Formula	System	Functional	Remark	log10 γ (reaction probability per gas-phase collision with the surface, no blocking by the layer, 300 °C)
the reaction HI* → H* + I* on Ru(0001) precovered with 2.5 acac per nm²	1.59 nm² cell, acac: acetylacetonate	harmonic transition-state theory on RPBE//rev-vdW-DF2	the layer rearranges into a higher form than its reference, and a lower one may exist; a lower path, on which other bonds change too, may exist; any barrier to entering the layer is left out; the saddle is mainly another motion than the bond's breaking	-8.5
elementary step CH3OH* → CH2OH* + H* over Mo(321) in the presence of 1.2 adsorbed PhEt molecules per nm²	1.67 nm² cell, PhEt: ethylbenzene	harmonic transition-state theory on rev-vdW-DF2	this method missed its lab check on clean surfaces' barriers; any barrier to entering the layer is left out	-1.0
reaction HI* → H* + I* on Rh(111) precovered with 1.9 acac per nm²	1.57 nm² cell, acac: acetylacetonate	harmonic transition-state theory on r2SCAN+rVV10//rev-vdW-DF2	the same calculation in rev-vdW-DF2 missed its lab check on clean surfaces' barriers; any barrier to entering the layer is left out; the saddle is mainly another motion than the bond's breaking; the slab's lower magnetic state isn't used	0.0
surface reaction N2H4(ads) → NH2NH(ads) + H(ads) on Ir(111) precovered with 1.9 ethylcyclopentadienyl groups per nm²	in-plane cell area 1.61 nm²	harmonic transition-state theory on r2SCAN+rVV10//rev-vdW-DF2	the same calculation in rev-vdW-DF2 missed its lab check on clean surfaces' barriers; any barrier to entering the layer is left out	0.0